Si(111), with one H on each top Si atom, after adsorbing 1.7 H per nm², removal of one surface atom as SiH4(g), 1.15 nm² cell / r2SCAN+rVV10 (remark: not checked against measurements; a rebuilt layer, which a real surface needn't reach; an upper bound) / removal energy of the most easily removed site found, with surface species providing any ligands 3.70 eV
clean Al(111) surface after uptake of 7.3 N atoms/nm², removal of one surface atom as Al(g), cell area 0.83 nm² / RPBE//r2SCAN+rVV10 (remark: not checked against measurements; a rebuilt layer, which a real surface needn't reach; an upper bound) / removal energy of the most easily removed site found, with surface species providing any ligands 3.38 eV